r²SCAN+rVV10 gives a surface Si atom (bonded to 4 Ni and Si, and to N of the adsorbate; 0.1 Å above the adsorbate-free surface's top heavy atom) beside intact adsorbed SiH2(NHtBu)2 on clean NiSi(010) surface (indexed in Pnma with b as the shortest axis) (coverage 0.44 per nm²) (remark: the thin slab distorts; the surface is metastable, as it has a lower form) a smallest bond length d(Si–Ni) of 2.25 Å, a distance from Si to its farthest bonded Ni neighbor of 2.54 Å, a silicon–silicon bond length of 2.46 Å and a Si–N bond length to the adsorbate of 1.96 Å.